Computed values

- Ru (0001), bare, tricarbonyl(1,3-cyclohexadiene)ruthenium adsorbed on a full inhibitor layer of aniline (bound by aniline → C6H6N* + ½ H2; 1.9 per nm²), less one molecule per cell,, 1.57 nm² supercell: r²SCAN+rVV10 shortest distance from the molecule's Ru to the surface's Ru 2.64 Å